When Ni on Li's site in Li2CdSiS4 [Pmn21] is calculated with r²SCAN with HSE06 band edges (remark: further charges may be stable), the (+/2+) double donor level above the valence band is 0.04 eV, the (+/2+) double donor level below the conduction band is 3.83 eV, the (0/+) donor level above the valence band is 1.88 eV, the donor ionization energy (0/+) is 1.98 eV, the acceptor ionization energy (-/0) is 3.45 eV and the (-/0) acceptor level below the conduction band is 0.42 eV.
We ran DFT (r2SCAN) on the (10-2) surface of BiMgVO5 [P21/c] (ending in half a plane of O over half a plane of O and Mg, from the bulk band edges) and found that its VBM depth below vacuum is 7.73 eV.